[PBEsol on r2SCAN geometries] TiTaN2 (I41/amd), Ag migration by the interstitial mechanism, an ordered alloy (remark: not checked against measurements): diffusion barrier along [100] = 0.78 eV, migration barrier in all three dimensions = 1.01 eV, dissolution energy of Ag at the rate-limiting saddle point (reference: bulk silver) = 12.22 eV, energy of the true interstitial relative to the lowest-energy configuration, in which it occupies a host site = 0.07 eV, migration barrier for purely interstitial diffusion, without occupying a host lattice site = 0.71 eV